Computed values

Crystal	Space group	Method	a-axis lattice constant [Å]	c-axis length [Å]	experimental value
chromium tribromide	R-3	vdW-DF-cx	6.299	18.304	a = 6.26, c = 18.2 Å (BiI3 type, rhombohedral, hexagonal axes)
diiron phosphide	P-62m	rev-vdW-DF2	5.762	3.428	a = 5.864, c = 3.46 Å (C22 type, X-ray diffraction)